Calculated properties

Crystal; Case; Method; Remark; out-of-plane IR intensity per cell [km/mol]
amorphous SiO2 surface with 4.1 OH groups per nm²; "band of the Si-O stretch of OH bonded to Si (mixed with the motion of the slab's own bonds; the 2nd highest in wavenumber of 3 such; 3 modes per cell) at the reacting site after the step O-H* + O-Ru(C5H5)* → (O)2Ru* + CpH (earlier: RuCp2 binds at O-H and loses Cp as CpH), 1.5 nm² cell"; r2SCAN+rVV10; "not checked against measurements; one small patch, and a learned potential made the glass; the product may have lower forms"; 42